Crystal  Symmetry  Case  Functional  Result
Ga4B3N7  R3  -  DD-r2SCANH  calculated direct gap Eg,dir 5.477 eV
KCO2H  Cmcm  +2% (100) biaxial strain  AM05  electron band mass 2.02 m0
PbGeIn2F10  C2  -  DFT (LDA)  electron band mass 0.61 m0
Co6Fe3Al2In  Immm  ε_[100] = -1.5%, uniaxial  DFT-PBEsol  unit cell dimension a 3.969 Å; unit-cell parameter b 5.810 Å; lattice parameter c 12.08 Å; calculated density 8.223 g cm⁻³; avg. NN distance rNN 2.418 Å; distance from indium to the closest atom in its first coordination shell 2.522 Å
double perovskite tricalcium tungstate  -  (100) plane strained biaxially by +1.5%, remaining dimensions unchanged  SevenNet-0 (machine-learned potential)  strain energy per atom 4.875 meV/atom; average in-plane normal stress (+ tensile, − compressive) 3.782 GPa
FeCo3Ni3  R3m  -  EAM (force field)  elastic constant C44 56.18 GPa; Poisson's ratio νH in the Hill approximation 0.329; longitudinal acoustic velocity (polycrystalline average) 5.415 km s⁻¹; vt (polycrystal) 2.737 km s⁻¹; Debye temperature ΘD from the average sound velocity 409.7 K
Ir3Zn4  R-3m  -  DFT-PBEsol  B0 184 GPa
C4HN5  P2_1/c  ε_[100] = +0.5%, uniaxial  DD-RSH-CAM  calculated direct gap Eg,dir 7.053 eV